DFT results

Within r²SCAN, HfIrPt2 [P4/mmm, tetragonal] is found to have a product of resistivity and electron mean free path along the least favourable axis of 13.6 ×10⁻¹⁶ Ω m². Within r²SCAN+rVV10, As2Cs2Te5 [P-1, triclinic] is found to have a volume per atom of 39.0 Å^3/atom.